Calculated properties

We ran r2SCAN on Y4PbGe7 [Cm] and found that its ω_max(Γ) of the simulation cell is 232.0 cm^-1 and its E_mix (ref. YGe2 and YPb2, both Cmcm) is 73.57 meV atom⁻¹.